* In2GaAl3N3As3 (Cm): SevenNet-l3i5 (machine-learned potential) (remark: without LO-TO splitting) highest phonon wavenumber at q = 0 (without LO–TO splitting) 562 cm⁻¹